Calculated properties

When Al1 Ho1 Pt1 (P-62m, #189) is calculated with r²SCAN, the shear modulus of elasticity is 41 GPa and the tensile modulus is 111 GPa. We ran r²SCAN+rVV10 with HSE06 band edges on barium oxide (100) [Fm-3m] deposited on germanium(100) [Fd-3m] and found that its VBO (film relative to the substrate) is -3.29 eV and its CBO (film relative to the substrate) is -0.731 eV. When R3m NiS(10-11) on P63mc BeO(11-20) is calculated with r²SCAN+rVV10, the shortest interatomic distance across the interface is 2.06 angstrom and the interface dipole potential step ΔV is 0.324 eV. We ran r²SCAN+rVV10 on Pm-3m KMgF3(100) on Pbam PbZrO3(100) and found that its work of separation is 0.729 J/m2, its shortest interatomic distance across the interface is 2.00 angstrom and its interface dipole potential step ΔV is 0.0519 eV.